Compound, Case, Functional, Remark, Result
amorphous oxide with a metal composition of In:Ga:Zn = 2:2:1, "O atom (neighbours Ga at 1.95 Å (which has 5 O), Ga at 2.01 Å (5 O), In at 2.18 Å (6 O), In at 2.42 Å (5 O)), defect-free quenched configuration #5, spectral broadening 1 eV, measured ZnO peak used as the energy calibration standard", LAK with a full core hole on r²SCAN geometries, not checked against measurements; a learned potential made the glass, O K-edge σ_abs at peak 1 of 2 1.06 Mb; σ_abs at O K-edge peak 2 of 2 1.08 Mb
amorphous SiO2 film with Ru(0001) top and bottom electrodes and 1.1 × 10¹⁴ cm⁻² of extra oxygen, Si atom (bonded to 3 O at 1.63 to 1.66 Å and 1 Si at 2.51 Å; 1.4 Å from the defect's centre; 4.8 Å into the amorphous SiO2 from the electrode's outer plane) at an O vacancy (3.8 Å into the amorphous SiO2 from the electrode's outer plane) in a stack, r²SCAN ΔSCF, atoms' shifts narrowly missed their lab check; one small model of the interface; the oxide's binding energies are probably too high, "Si 2p XPS peak position in binding energy (E_F = 0, calibrated to one measured peak) 102.55 eV"
amorphous oxide of Ga and Zn in the atomic ratio 2:1, "Ga atom (bonded to 4 O; 3.98 Å from the defect) at interstitial H (charge +1; as a hydroxyl; nearest metals Zn at 2.3 Å, Ga at 2.4 Å, Zn at 2.8 Å, Ga at 3.0 Å and Ga at 3.1 Å)", DFT (r2SCAN), such values missed their lab check; a learned potential made the glass, ⁷¹Ga NMR quadrupolar coupling parameter C_Q 14.7 MHz; EFG tensor asymmetry 0.41
aqueous cleavage of the Si-N bond of Si(SiH3)2(NH2)-NHSiH3 (a cluster model of silicon-rich nitride) by HF with H3O⁺, "associative mechanism, 3 additional explicit waters, preformed etchant complex at 1 mol/L", ωB97M-V/C-PCM//B3LYP-D4, "this method missed its lab check; probably overstates the barrier, as another protonated group would leave first; rough, as its top isn't a saddle; ωB97M-V's Si-N barriers are far below those from measured etch rates", Gibbs free energy barrier at 25 °C (largest rise from the reactants or any preceding minimum) 19.1 kJ/mol; log10 of the reaction rate per bond in 1/s from the Eyring equation at 25 °C with the preassociated etchant complex at 1 M 9.4
V adatom on Rh(110), -, DFT (PBEsol), "the same calculation in r2SCAN+rVV10 missed its lab check on metal adatoms; the adatom is metastable, as it's lower once it enters or rearranges the surface; functionals disagree on its spin", adatom binding energy relative to the free atom (negative = bound) -6.334 eV
inward hopping of F at the Ru (10-10) facet, "F areal density 1.4 nm⁻², from the energetically preferred site in the top 2.15 Å to that 2.15–4.3 Å below the surface", BEEF-vdW + harmonic transition-state theory on rescaled rev-vdW-DF2 geometries and vibrations, not checked against measurements; a host atom moved far off its site, log₁₀[k(200 °C)/s⁻¹] -13.1; log₁₀[k(300 °C)/s⁻¹] -8.7; log₁₀[k(400 °C)/s⁻¹] -5.6
isolated Co adatom on Cu(100) covered with 0.25 ML of C, -, transition-state theory on PBEsol with r²SCAN+rVV10's prefactor, not checked against measurements; the added element's arrangement is assumed, hopping rate per path in the easiest direction at 25 °C 2000 s⁻¹; hopping rate per path in the easiest direction at 100 °C 150000 s⁻¹; hopping rate per path in the easiest direction at 250 °C 2e+07 s⁻¹; hopping rate per path in the easiest direction at 400 °C 3.1e+08 s⁻¹
(0001)-oriented wurtzite-type Al0.86Sc0.14N between Mo-terminated MoN(0001) electrodes at zero bias, "film thickness: 8 cation planes, alloy order: zigzag minority-cation chains, electrodes: NiAs-type MoN strained to the film, interfaces: abrupt, single domain", r²SCAN+rVV10, the same calculation in HSE06 missed its lab check, Φ_n (P pointing away from the interface) 1.50 eV; Φ_n (P pointing toward the interface) 2.09 eV; p-type SBH (polarization away from the interface) 2.42 eV; φ_Bp at the interface where P points from the film into the electrode 1.83 eV